Simulation summary

formula, space group, method, formation enthalpy [eV/atom]
LaRuCuGa3, "P-6m2, no. 187", DFT (r2SCAN), -0.42
Cu2MnTe2, "F-43m, no. 216", r2SCAN+rVV10, -0.23
Hf2V3Zn, P63/mmc, DFT (r2SCAN), -0.08
Gd2Sc2OsCl4, "Cc, no. 9", DFT (r2SCAN), -1.69